{"formula": "Al3Ge2O14SbSr3", "sg": "P321, no. 150", "xc": "r2SCAN", "remark": "without LO-TO splitting", "highest zone-center phonon frequency [cm⁻¹]": 879}
{"formula": "Tb2TiO5", "sg": "Pnma", "xc": "r2SCANh", "remark": "without LO-TO splitting", "highest zone-center phonon frequency [cm⁻¹]": 874}
{"formula": "Mg2SeS", "sg": "P-4m2", "xc": "r2SCAN+rVV10", "remark": "without LO-TO splitting", "highest zone-center phonon frequency [cm⁻¹]": 334}
{"formula": "O9TiV3", "sg": "Cc, no. 9", "xc": "r2SCAN+U", "remark": "without LO-TO splitting", "highest zone-center phonon frequency [cm⁻¹]": 1009}